r2SCAN on r2SCAN+rVV10 geometries predicts that a surface Zr atom (bonded to 6 O, and to N of the adsorbate; 1.5 Å below the adsorbate-free surface's top heavy atom) beside intact adsorbed SiMe2(NMe2)2 on hydroxylated (-111) surface of monoclinic ZrO2 with 4.5 bridging OH groups per nm² (coverage 0.75 × 10¹⁴ cm⁻²) (remark: a bond of the surface opens) has a Bader charge of Zr (ground state) of 2.64 e and a Bader charge of Zr (with the core hole, counting its charge) of 2.69 e.